DFT results

We ran HSE06 ΔSCF on r2SCAN geometries on an O atom (neighbours Ga at 1.89 Å (which has 5 O), Ga at 1.90 Å (4 O), Ga at 1.93 Å (4 O); 3.84 Å from the defect) at an O vacancy (charge +2; the missing O was bonded to 3 Ga; nearest metals Ga at 1.7 Å, Ga at 2.0 Å, Ga at 2.0 Å, Ga at 3.0 Å and Ga at 3.5 Å) in non-crystalline Ga₂O₃ (remark: not checked against measurements; a learned potential made the glass; includes a lasting rearrangement of the glass; without the cell's charged background, about 0.2 eV higher per unit of positive charge) and found that its O 1s core-level binding energy shift relative to the O average in the defect-free film is 0.60 eV. When an O atom (bonded to 2 Si at 1.62 Å with an angle of 152°; 3.3 Å from the defect's centre; 1.0 Å into the amorphous SiO2 from the Si/SiO2 interface at the channel's upper face) at a Si dangling bond (backed by three Si) (charge +1; 1.0 Å into the Si from the Si/SiO2 interface at the channel's upper face) in a stack of Al-doped HfO₂/SiO₂ bilayer on the Si(001) substrate is calculated with HSE06 ΔSCF (remark: atoms' shifts narrowly missed their lab check; one small model of the interface), the O 1s XPS peak shift on the binding-energy scale, measured from the mean position inside the defect-free amorphous SiO₂ covering the top of the channel is -0.36 eV. We ran r2SCAN ΔSCF on Ta on Zr's site in monoclinic ZrO2 in P21/c (charge +1, atom: O with 1 Ta at 1.94 Å and 2 Zr at 2.15 to 2.23 Å, 1.9 Å from the defect) (remark: such values missed their lab check) and found that its oxygen 1s core-electron binding energy minus its value at the same site in the defect-free lattice is 0.63 eV, its O 1s BE shift referenced to the mean over O sites in the pristine host is 0.41 eV, its O 1s BE shift due to initial-state effects, relative to the same lattice site in the pristine bulk is 0.69 eV and its ΔE_B(O 1s) due to final-state effects (vs. the same site in the pristine host) is -0.06 eV. When an O atom (in C2H4O2; bonded to H and C) of reacted acetic acid (inserted into a surface Si-Si bond) on hydrogen-passivated Si(100)-2×1 surface with a single H on every dimer atom (coverage = 0.85/nm2) is calculated with PBEsol ΔSCF on r2SCAN+rVV10 geometries (remark: not checked against measurements; other products may be lower), the O 1s core-level shift with respect to the O atom bound to H and C in gaseous AcOH is -2.52 eV. When an O atom (bonded to 3 Si at 1.76 to 1.86 Å; 2.6 Å from the defect's centre; 1.6 Å into the Si from the interface) at interstitial H (charge +1; 0.5 Å into the amorphous SiO2 from the interface) in a stack of SiO2 on Si(001) under 1.5% biaxial compression is calculated with PBEsol ΔSCF on HSE06 geometries (remark: atoms' shifts narrowly missed their lab check; one small model of the interface; includes a wider rearrangement of the stack; a final state kept from drawing electrons into an empty level), the O 1s chemical shift relative to the same atom in the absence of the defect is 2.00 eV, the initial-state part of the defect-induced O 1s BE shift (same atom, with vs. without the defect) is 2.44 eV and the final-state (screening) contribution to the O 1s binding energy shift relative to the same atom in the defect-free structure is -0.44 eV. We ran LAK ΔSCF on r2SCAN geometries on an O atom (neighbours Ga at 1.90 Å (which has 4 O), Zn at 1.97 Å (4 O), Zn at 2.00 Å (4 O), Zn at 2.13 Å (5 O)) in amorphous multicomponent oxide with In, Ga and Zn cations in a mole ratio of 2:1:2 (no defects, quench #3) (remark: not checked against measurements; a learned potential made the glass) and found that its O 1s core-level binding energy shift relative to the O average in the defect-free film is 0.51 eV. We ran r2SCAN ΔSCF on HSE06 geometries on an O atom (bonded to 3 Al at 1.74 to 1.93 Å; 3.1 Å from the defect's centre; 1.2 Å into the amorphous Al2O3 from the interface at the N face (000-1) of Al0.25Ga0.75N) at an O vacancy with added 2 F (charge 0; 1.2 Å into the amorphous Al2O3 from the interface at the N face (000-1) of Al0.25Ga0.75N) in a stack of Al₀.₂₅Ga₀.₇₅N(0001)–Al₂O₃ interface structure (remark: atoms' shifts narrowly missed their lab check; one small model of the interface; the glass has partly ordered) and found that its O 1s chemical shift relative to the same atom in the absence of the defect is -0.59 eV. We ran PBEsol ΔSCF on r2SCAN+rVV10 geometries on an O atom (in C6H18N3O3Sn; bonded to 2 O) of the adsorbed product of the step O-Sn(NMe2)3* + O3 → O-Sn(NMe2)2(NMeCH2-OOOH)* (earlier: Sn(NMe2)4 binds at O-H and loses NMe2 as HNMe2) on α-cristobalite SiO₂(101) with 4.9 Q³ silanols/nm² (coverage = 0.61/nm2) (remark: not checked against measurements; the product may have lower forms; less sure, as electrons probably drifted into a level that the hole pulls down) and found that its core-level O 1s binding-energy shift (relative to O bonded to 2 O in gaseous O3) is -6.28 eV.